First-principles data

- a-InGaZnO4 cooled at a rate of 270 × 10¹² K/s, O atom (bonded to 1 In and 2 Ga; 2.71 Å from the defect) at an O vacancy holding one H (charge +1; as H on metal; the missing O was bonded to 1 In, 1 Ga and 2 Zn; nearest metals Zn at 1.6 Å, In at 2.2 Å, Zn at 2.6 Å, Ga at 3.1 Å and In at 3.4 Å): LAK on r²SCAN geometries (remark: such values missed their lab check; a learned potential made the glass; includes a lasting rearrangement of the glass) nuclear quadrupole coupling constant C_Q of ¹⁷O 4.70 MHz
- amorphous indium gallium zinc oxide with an atomic ratio of In:Ga:Zn = 1:1:2, O atom (bonded to 2 In and 2 Ga at 1.87 to 2.50 Å), quenched sample no. 1, free of defects: r²SCAN with semicore states (remark: such values missed their lab check; a learned potential made the glass) nuclear quadrupole coupling constant C_Q of ¹⁷O 4.19 MHz
- a 2-atom Ti cluster on Ta(110), lowest flat-lying form: r²SCAN+rVV10 minimum Ti-Ti interatomic distance in the cluster 3.04 Å, nearest-neighbor distance to a surface Ta atom 2.59 Å, overall charge state of the cluster from Bader charge analysis 0.98 e, Σm_Hirshfeld over the cluster atoms (spin only) 0.0 Bohr magnetons, energy to detach the cluster from the support with its shape held frozen (positive if bound) 8.29 eV
- amorphous Ta2O5 with 4.7 OH per nm², reaction O-H* + Ru(EtCp)2 → O-Ru(EtCp)* + EtCpH (Ru(EtCp)2 = bis(ethylcyclopentadienyl)ruthenium) at a full inhibitor layer of butylphosphonic acid (bound by BuPO3H2 + OH* → PC4H10O3* + H2O; 4.7 per nm²), less one molecule per cell,, 1.27 nm² cell: HSE06-D3(BJ)//r²SCAN+rVV10 (remark: not checked against measurements; one patch of a glass that a learned potential made; the reference layer relaxed to a lower form; the slab has a lower form) reaction energy before product desorption, relative to the separated reactants 1.68 eV